YZn3 on a diamond(001) substrate was studied in r²SCAN, where its interface energy E_int equals 3.93 J/m².
Within r²SCAN, IrSn2 on an AlGaAs2(110) substrate is found to have an interface energy E_int of 0.95 J/m².
Ni3Si on Si(110), with segregated Mo was studied in r²SCAN, where its interface energy E_int equals 0.58 J/m².
ErAs on BP(110) was studied in r²SCAN, where its interface energy E_int equals 1.96 J/m².
NiGa on a β-Ga2O3(001) substrate was studied in r²SCAN, where its interface energy E_int equals 1.22 J/m².
Within r²SCAN, NiAl on a Ge(001) substrate is found to have an interface energy E_int of 1.24 J/m².
ScAs on a ZnO(10-10) substrate was studied in r²SCAN, where its interface energy E_int equals -1.08 J/m².
Lu on AlGaAs2(110) was studied in r²SCAN, where its interface energy E_int equals -2.27 J/m².
Ti5Si3 on a Si(111) substrate, with segregated Ca was studied in r²SCAN, where its interface energy E_int equals 0.86 J/m².
Nb3Rh on a CdZnTe2(001) substrate was studied in r²SCAN, where its interface energy E_int equals 0.88 J/m².
Within r²SCAN, NbSi2 on an In2AsP(110) substrate is found to have an interface energy E_int of 1.43 J/m².
Within r²SCAN, NiZn on a Si(110) substrate is found to have an interface energy E_int of 0.05 J/m².
Within r²SCAN, Pt2Ga3 on a 6H-SiC(0001) substrate is found to have an interface energy E_int of 1.41 J/m².
Within r²SCAN, Zr5Si3 on a Si(111) substrate, with segregated Se is found to have an interface energy E_int of 0.37 J/m².
Within r²SCAN, Nb3Te on a 4H-SiC(0001) substrate is found to have an interface energy E_int of 1.66 J/m².
Within r²SCAN, HfW2 on a 6H-SiC(0001) substrate is found to have an interface energy E_int of 0.63 J/m².
HfSi2 on CdZnTe2(001) was studied in r²SCAN, where its interface energy E_int equals 0.63 J/m².
LaGe on diamond(110) was studied in r²SCAN, where its interface energy E_int equals 3.68 J/m².
Within r²SCAN, NiSi on an AlGaSb2(110) substrate is found to have an interface energy E_int of 0.94 J/m².
Within r²SCAN, Cu on a ZnS(001) substrate is found to have an interface energy E_int of 1.05 J/m².
Within r²SCAN, PtGe2 on a ZnO(10-10) substrate is found to have an interface energy E_int of 1.14 J/m².
Within r²SCAN, HfC on a GaAs(001) substrate is found to have an interface energy E_int of 0.82 J/m².
Zr2Pd on a diamond(001) substrate was studied in r²SCAN, where its interface energy E_int equals 2.45 J/m².
TaB on an InAlAs2(001) substrate was studied in r²SCAN, where its interface energy E_int equals 2.07 J/m².
Within r²SCAN, Be on InGaP2(110) is found to have an interface energy E_int of 1.60 J/m².
Pd on a Si(110) substrate was studied in r²SCAN, where its interface energy E_int equals -4.03 J/m².
BaSi6 on an O-terminated diamond(111) substrate was studied in r²SCAN, where its interface energy E_int equals -5.80 J/m².
ScP on an α-Ga2O3(0001) substrate was studied in r²SCAN, where its interface energy E_int equals -2.10 J/m².
Ti2AlC on a ZnO(000-1) substrate was studied in r²SCAN, where its interface energy E_int equals -3.48 J/m².
PdCu on an AlP(110) substrate was studied in r²SCAN, where its interface energy E_int equals 0.15 J/m².
Dy on an AlGaN2(10-10) substrate was studied in r²SCAN, where its interface energy E_int equals -2.24 J/m².
VPd3 on a ZnO(10-10) substrate was studied in r²SCAN, where its interface energy E_int equals 0.89 J/m².